Calculated properties

the reaction Mo((CH3)3CN)* → Mo* + (CH3)3CN* on Mo/N-terminated β-Mo2N(001) was studied in harmonic transition-state theory on rev-vdW-DF2 (remark: this method missed its lab check on barriers; the barrier may be too low, as DFT didn't follow the whole path), where its log10(k_rev/s⁻¹) at 300 °C, per site at unit coverages equals 6.6. the reaction Ti(NH3)F4* → TiF4* + NH3* on N/Ti-terminated TiN(100) was studied in harmonic transition-state theory on RPBE//rev-vdW-DF2 (remark: a lower minimum than the products' lies just after the saddle), where its log10(k_rev/s⁻¹) at 300 °C, per site at unit coverages equals 6.6.